First-principles data

r²SCAN run on In1 Mg1 Rh1 Zr1 [F4̄3m, cubic] finished: CBM effective mass = 0.75 mₑ
GGA-PBEsol run on IrB (iridium monoboride) [Pnma, orthorhombic], (010)-oriented surface, thickness t = 7.7 Å finished: theoretical Eg = 0.00 eV